Computed values

When the product complex of the gas-phase protolysis Ni(CH2CHCH2)Cp + HCOOH → Ni(HCOO)Cp + CH3CHCH2 (singlet) is calculated with PW6B95-D3(BJ)//ωB97X-D3(BJ) (remark: not checked against measurements), the ΔH(298 K) relative to separated reactants is -53.3 kJ mol⁻¹.
We ran r²SCAN+rVV10 on the reaction HfCl4 → HfCl3* + Cl* at a full inhibitor layer of butylamine (bound by BuNH2 + OH* → C4H10N* + H2O; 4.2 per nm²), less one molecule per cell, on amorphous HfO2 with 6.7×10¹⁴ OH/cm² (slab cell with a surface area of 1.19 nm²) (remark: not checked against measurements; an unconfirmed saddle; one patch of a glass that a learned potential made) and found that its ETS relative to the separated reactants is -1.84 eV, its barrier height measured from the adsorbed state is 0.18 eV and its transition-state energy difference between the inhibited and uninhibited surfaces (inhibited − uninhibited, each at its best site) is 0.43 eV.
When the gas-phase reaction CH2CHNCH2 → CH2CNCH2 + H is calculated with RPBE//PBE0-D3(BJ) (remark: not checked against measurements), the molar reaction enthalpy at 298 K is 360.6 kJ mol⁻¹.
When the gas-phase dissociative electron attachment e⁻ + LaCp → La + Cp⁻ is calculated with ωB97M-V//ωB97X-D3(BJ) (remark: not checked against measurements; a ground state's spin is unsure; spin-contaminated; an atom's spin-orbit lowering may be too small), the 0 K thermochemical threshold energy is 2.30 eV.
When an In atom (bonded to 5 O; 2.63 Å from the defect) at an O vacancy (charge +2; the missing O was bonded to 2 In and 1 Zn; nearest metals In at 2.6 Å, In at 2.6 Å, Zn at 2.9 Å, Ga at 3.1 Å and In at 3.5 Å) in In-Ga-Zn oxide (amorphous, 3:1:1 metal atomic ratio) is calculated with r2SCAN meta-GGA (remark: such values missed their lab check, which had only other elements; a learned potential made the glass; includes a lasting rearrangement of the glass), the C_Q(¹¹⁵In) is 414 MHz and the EFG asymmetry parameter η is 0.14.
We ran r2SCAN meta-GGA on the jump of one solute Si atom into a neighboring Ru vacancy in Ru (space group P63/mmc) (2.7 Å jump with fractional vector 1, 1, 0) (remark: not checked against measurements) and found that its migration barrier is 0.55 eV.
We ran r²SCAN+rVV10 on a single Pt adatom at a close-packed step of Mo(110) (remark: this method missed its lab check on metal adatoms; the slab's magnetism may be an artefact) and found that its adsorption energy of the adatom attached to the step from the lower terrace, free-atom reference (negative = bound) is -7.060 eV.
When the reaction O-H* + MoO2Cl2 → O-MoO2Cl* + HCl at a full inhibitor layer of trichloro(propyl)silane (bound by Si(nPr)Cl3 + H* → SiC3H7Cl2* + HCl; 2.7 per nm²), less one molecule per cell, on amorphous Al2O3 with 7.2×10¹⁴ OH/cm² (1.11 nm² surface unit cell, gas-phase pressure of 10 Pa) is calculated with transition-state theory on r²SCAN+rVV10 (remark: not checked against measurements; a higher saddle may lie on the way; one patch of a glass that a learned potential made; the slab has a lower form; with estimated vibrations), the log10 of the net turnover frequency in s⁻¹ at 250 °C, neglecting competing reactions is 2.7, the log10 of the net turnover frequency in s⁻¹ at 400 °C, neglecting competing reactions is 1.8 and the log10 of the net turnover frequency in s⁻¹ at 550 °C, neglecting competing reactions is 1.3.
We ran DFT (PBEsol) on adsorbed atomic Ti on Al-terminated Al3Ti(101) (D0_22 structure) (ideal bulk truncation, energetically most favorable termination) (remark: the same calculation in r2SCAN missed its lab check on pure metals' adatoms; its lowest form is Ti on Al's site plus Al adatom; may include the magnetism of the slab's underside; uses lower magnetic states in which it wasn't relaxed) and found that its diffusion barrier Em along [010] is 1.18 eV, its diffusion activation energy parallel to [010], including the defect formation energy, for the stoichiometric crystal at 300 °C is 2.67 eV, its Em along [010] (from the lowest metastable state on the path) is 0.90 eV and its ETS − E(unreconstructed defect) for migration along [010] is 0.68 eV.
When the Mn(Ga) defect in InGaZnO4 (space group P2/m, no. 10) (Ga and Zn ordered in rows, charge +1, spin 3/2, about Cs symmetry, nucleus: Ga with 4 O at 1.88 to 1.90 Å, 3.15 Å from the atom with the most spin) is calculated with r²SCAN on HSE06 geometries (remark: the isotropic part lacks core polarization; in a test radical the isotropic part was over 25% off the all-electron value), the gallium-69 contact hyperfine constant is 16.5 MHz and the anisotropic part (A∥ − a_iso)/2 of the ⁶⁹Ga hyperfine interaction is 1.16 MHz.
When Si-site Al at the Si-core 90° partial (Shockley type, basal plane) in SiC (space group P63mc, no. 186) (4H polytype, Burgers vector 1/3⟨1-100⟩, line along ⟨11-20⟩, glide plane (0001), core structure: glide set, with the double-period reconstruction, one defect per 12.3 Å of line) is calculated with HSE06 on r²SCAN geometries (remark: the same calculation in r2SCAN missed its lab check in Si), the Eb to the dislocation (q = -1, Eb > 0 attractive) is 0.59 eV.
When the etch step (*Si)2SiBr2 → the surface without it + SiBr2(g) (SiBr2 leaving; once the site has reacted with 1 HBr) on Si(100)-(2×1) surface with every surface dimer terminated by one Br per atom (A = 1.18 nm² per surface cell) is calculated with HSE06-D3(BJ)//r²SCAN+rVV10 with a ωB97M-V cluster correction (remark: r2SCAN+rVV10 missed its lab check on barriers; includes the strain of a crowded layer), the energy barrier is 2.02 eV, the reverse barrier from the adsorbed products is 0.19 eV and the maximum energy climb along the path through desorption, from any state to a later one is 2.53 eV.